Crystal & Symmetry & experiment & Method & Calculated band gap [eV] \\
\hline
orthorhombic Ag1 Li1 N2 S2 Ti2 & Pmm2 & - & r2SCANh & 0.67 \\
BPF6 & P3 & - & r2SCAN+rVV10 & 5.08 \\
monoclinic Se1 Si1 Te1 & C2/m & - & HSE06 hybrid DFT & 1.51 \\
HfSi2N4 & C2/c & - & r2SCAN meta-GGA & 2.30 \\
tetragonal Ag1 In1 Se4 Zn2 & I$\bar{4}$ & - & HSE06 hybrid DFT & 1.44 \\
trigonal Cu1 Li5 O3 & P3m1 & - & HSE06 hybrid DFT & 2.90 \\
rhombohedral Ga1 O6 Sc3 & R$\bar{3}$ & - & r2SCAN+U & 4.96 \\
alpha-B$_2$O$_3$ & - & band gap 9.0 eV (α, hexagonal) & GW (G₀W₀@r2SCAN) & 10.30 \\